Computed values

HSE06 predicts that the (111) facet of elemental selenium (Se) (Pm-3m, no. 221) (6.4 Å slab) (remark: doubtful: it includes the strain energy of another functional's geometry) has a surface energy γ of 0.65 J m⁻². As measured, Se (P3121) has a mean surface energy of 0.291 J/m² (sessile drop).
PET-MAD-S 1.6+D3(BJ) (machine-learned potential) gives the (100) surface of In2Ga3As4Sb (I-4m2) (4.2 Å film) a surface energy γ of 0.59 J m⁻².
MACE-MPA-0 (machine-learned potential) gives the (110) surface of CoNi5Cu4 (P4/mmm) (7.0 Å film) a surface energy γ of 2.00 J m⁻².
BEEF-vdW gives the (110) surface of HfTaMn2 (P4/mmm) (4.3 Å film) (remark: doubtful: it includes the strain energy of another functional's geometry) a surface energy γ of 2.43 J m⁻².
PBEsol gives the (010) facet of TiZrTe3 (P21/m, no. 11) (5.7 Å slab) a surface energy γ of 0.75 J m⁻².
r²SCAN predicts that the (001) surface of SrLa2SnO6 (P21/c) (9.0 Å film) has a surface energy γ of 0.90 J m⁻².
GAM predicts that the (100) surface of IrGeP (Pmn21) (10.1 Å film) has a surface energy γ of 1.25 J m⁻².
EAM (force field) gives the (11-20) facet of Ni4PdPt2 (R3m, no. 160) (6.6 Å slab) a surface energy γ of 2.09 J m⁻².